Simulation summary

Within PBE0-1/3, HgNaI3 [#12] is found to have a theoretical band gap of 3.70 eV.
Mg4PAsI2 [#10] was studied in N12, where its hole mass (harmonic mean over directions) equals 0.298 m_e.
Within PBEsol, Pb2BaTe3 [#164] is found to have a volume of 36.2 Å³ per atom.
Within GLLB-SC, HfSi2C3 [#156] is found to have a hole mass (harmonic mean over directions) of 0.760 m_e.
ZrHf2C2N [#107] was studied in LDA, where its density of states within about 0.2 eV of the Fermi level equals 0.211 states/eV per atom.
Within r2SCAN, Lu2O2S [#164] is found to have a lowest optical phonon at the zone centre (negative if imaginary) of 103.8 cm⁻¹, a mean electronic relative permittivity of 4.898, a long-wavelength refractive index (mean over directions) of 2.213 and a birefringence (extraordinary less ordinary index) of -0.017.
SrCdAsI [R-3m] was studied in rVV10, where its lowest optical phonon at the zone centre (negative if imaginary) equals 26.66 cm⁻¹.
GeSb4Se7 [#164] (under +3% shear between [1-100] and [0001]) was studied in optPBE-vdW (remark: without LO-TO splitting), where its highest zone-center phonon equals 199 cm⁻¹.